Crystal & Symmetry & Theory & Remark & Result \\
\hline
tetragonal InZnLa6C2 & #123 & GGA-PBE & - & V/N 28.7 Å³ per atom \\
monoclinic ordered Mg0.375Zn0.25Cd0.375Se & #6 & GGA-PBE & doubtful: it includes the strain energy of another functional's geometry & formation energy per atom -0.85 eV atom⁻¹ \\